According to r2SCAN meta-GGA, BaCuZnF7 (space group P21/c) has a V/N of 12.8 Å³/atom.